Calculated properties

Q: What does r2SCAN+rVV10 give for SnGe3SeTe3 [Pm] (biaxially strained by -0.5% in the (001) plane)?
A: The strain energy is 0.348 meV atom⁻¹ and the ⟨σ_∥⟩ (tension positive) is -0.396 GPa.

Q: What does vdW-DF-cx give for Mg3IrAu2 [P4/mmm]?
A: The ΔH_f is -0.5 eV atom⁻¹.